First-principles data

formula; space group; functional; band gap temperature coefficient near 300 K at fixed lattice (r2SCAN phonons) [meV/K]
CaZn2P2; P-3m1; DFT-r2SCAN; -0.181